Compound; Method; Interface energy [J/m²]
YPd3 on GaP(110); DFT (r2SCAN); 0.44
film of Sc5Si3 on Si(001), with Te segregation; DFT (r2SCAN); 0.74
film of ZrSi2 on GaP(001); DFT (r2SCAN); 0.18
Rh2Si on diamond(001); DFT (r2SCAN); 4.37
film of Cu on AlAs(110); DFT (r2SCAN); 1.19
film of V2C on AlGaN2(000-1); DFT (r2SCAN); 1.33
film of RhBi on AlGaN2(000-1); DFT (r2SCAN); 2.29
film of ZrGa2 on AlGaSb2(001); DFT (r2SCAN); 0.95
film of ZrSi on Cd2SeTe(001); DFT (r2SCAN); 0.16
film of ErH2 on AlN(10-10); DFT (r2SCAN); 1.82
film of PdCoO2 on diamond(110); DFT (r2SCAN); 3.78
film of TaPt2 on AlGaN2(000-1); DFT (r2SCAN); 2.03
film of Pt2Ga3 on InP(001); DFT (r2SCAN); 0.80
film of AuGa2 on β-Ga2O3(-201); DFT (r2SCAN); 0.95
film of GdSi on Si(001), with W segregation; DFT (r2SCAN); 0.94
film of ZrSi2 on CdZnTe2(110); DFT (r2SCAN); 0.56
film of Sn on CdSe(000-1); DFT (r2SCAN); 0.28
Hf5Ge3 on Ge(111); DFT (r2SCAN); 0.94
film of IrSn on ZnO(000-1); DFT (r2SCAN); 0.60
ZrCu5 on GaN(10-10); DFT (r2SCAN); 0.51
YSb on α-Ga2O3(0001); DFT (r2SCAN); -2.94
film of YGe on Ge(111); DFT (r2SCAN); 0.66
Zr on β-Ga2O3(001); DFT (r2SCAN); -4.98
film of TaSn2 on Ge(111); DFT (r2SCAN); 0.86